DFT results

TiVC2 (titanium vanadium carbide) (P4/mmm)
functional: PBEsol
lowest q = 0 optical phonon frequency ν_opt (minus sign if imaginary): 291.5 cm⁻¹

TiCoSi (titanium cobalt silicide) (Pnma)
functional: PBE
atomic volume: 13.1 Å³ per atom

Na2ClF (P4/mmm), (110) surface, 8.0 Å film
functional: PBEsol
conduction band minimum below the vacuum level: 1.33 eV

CdZn2Te3 (I-4m2), (100) surface, 6.6 Å film
functional: PBEsol
surface formation energy: 0.32 J/m2

ZrSi2N4 (Pm)
functional: PBE
mass density: 3.881 g/cc
nearest-neighbor distance averaged over all atoms: 1.801 Å
a: 7.857 Å
cell parameter along the b axis: 3.087 Å
c lattice constant: 7.864 Å
conventional-cell β: 114.1 deg

MoP (molybdenum phosphide) (P-6m2), (11-20) facet, t_film = 9.7 Å
functional: PBE
density of states within about 0.2 eV of the Fermi energy: 0.898 states/eV per atom

Ge2SSe (Pmc21), sheet, 4 layers
functional: rev-vdW-DF2
nearest-neighbor distance averaged over all atoms: 2.488 Å
vertical distance between the top and bottom atoms: 18.79 Å
average spacing between neighboring layers: 5.388 Å

Mg2Sc2InGaC4 (I-42m)
functional: PBEsol
mass density: 4.071 g/cc
nearest-neighbor distance averaged over all atoms: 2.224 Å
a: 5.400 Å
c lattice constant: 10.38 Å
mean separation ⟨d⟩ between indium and its 6 closest neighbors: 2.500 Å
mean separation ⟨d⟩ between gallium and its 6 closest neighbors: 2.408 Å

IrCoGeSi (P21), (001) facet, t_film = 14.3 Å
functional: PBE
surface formation energy: 1.82 J/m2

fcc Co, (111) facet, t_film = 16.0 Å
functional: revPBE
density of states within about 0.2 eV of the Fermi energy: 0.986 states/eV per atom
degree of spin polarisation around E_F: -69.62 %
maximum local spin moment: 1.707 μB

Sc2GaN3 (scandium gallium nitride) (Cmc21), (100) facet, t_film = 16.1 Å
functional: PBE
conduction band minimum below the vacuum level: 1.89 eV

HgGaAlO4 (mercury gallium aluminum oxide) (R3m), (11-20) facet, t_film = 7.8 Å
functional: LDA
ionization potential: 6.82 eV

CaSO4 (F-43m), (110) facet, t_film = 6.0 Å
functional: MACE-MPA-0 (machine-learned potential)
surface formation energy: 0.18 J/m2

NbRu3O8 (Cmmm), neutral Ru vacancy (site 2 of 2), 24-atom cell, from the pure elements
functional: PET-OMAD-S (machine-learned potential)
ΔE_f: 2.46 eV

Sc5InN6 (scandium indium nitride) (P-3m1), neutral interstitial Li (Li_{i}), 36-atom simulation cell, with respect to the elemental phases
functional: PBEsol
remark: doubtful
ΔE_f: 2.13 eV

ZrSnSe4 (zirconium tin selenide), neutral Se-on-Sn antisite (SeSn) in a sheet, cell size N_atoms = 36
functional: r2SCAN
conduction band minimum below the vacuum level: 5.92 eV